Computed values

[r²SCAN ΔSCF on r²SCAN+rVV10 geometries] non-crystalline HfO2 carrying 6.7 OH per nm² of surface, S atom (bonded to O and 2 Cl) of intact adsorbed SOCl2, coverage 0.84 per nm² (remark: not checked against measurements; one small patch, and a learned potential made the glass; at best metastable, as a reacted form is lower): ΔBE_i(S 2p3/2) vs. gas-phase SOCl2, S bonded to O and 2 Cl = -0.05 eV
[r²SCAN ΔSCF on r²SCAN+rVV10 geometries] clean Ge(100)-p(2×2) surface with asymmetric dimers, S atom (bonded to 2 H, and to Ge of the surface) of intact adsorbed H2S, coverage 0.78 per nm² (remark: not checked against measurements): S 2p3/2 BE shift, initial-state part (reference: S bonded to 2 H in gas-phase H2S) = 2.24 eV